Compound; System; Functional; Mean Bader charge of Zn [e]; Mean Bader charge of Sc [e]; Mean Bader charge of O [e]
ZnO with 4.17% cation-site Sc doping compensated by 2.08% cation-site vacancies in the layered-hexagonal (h-BN-type) phase, layers held planar; stress-free, one quasi-random Zn45Sc2O48 cell; r2SCAN+rVV10; 1.31; 2.04; -1.31